HSE06 on r²SCAN geometries run on InGaZnO4 with an amorphous structure, Zn atom (bonded to 4 O at 1.87 to 2.03 Å), sample 8, generated by quenching, no defect introduced (remark: such values missed their lab check; a learned potential made the glass) finished: ⁶⁷Zn C_Q = 25.9 MHz